* RbKAuAs (Ama2), (110) surface, 7.3 Å film: PET-OMat-S+D3(BJ) (machine-learned potential) specific surface energy 0.57 J/m^2
* MoV$_{2}$Ti (Fm$\bar{3}$m), (1 1 0) surface, 8.6 Å thick film: r²SCAN+SOC work function 4.55 eV